La2PtSn2 [C2/m] / PET-OMAD-S (machine-learned potential) (remark: without LO-TO splitting) / maximum zone-center phonon frequency (no LO-TO splitting): 164 cm^-1
CoCuIn3 [P3m1] / SevenNet-0 (machine-learned potential) (remark: without LO-TO splitting) / maximum zone-center phonon frequency (no LO-TO splitting): 190 cm^-1
La2YSb2 [P4/mbm] / PET-OMat-S (machine-learned potential) (remark: without LO-TO splitting) / maximum zone-center phonon frequency (no LO-TO splitting): 146 cm^-1
Au3CuIn [P21/c] / PET-MAD-S 1.6 (machine-learned potential) (remark: without LO-TO splitting) / maximum zone-center phonon frequency (no LO-TO splitting): 174 cm^-1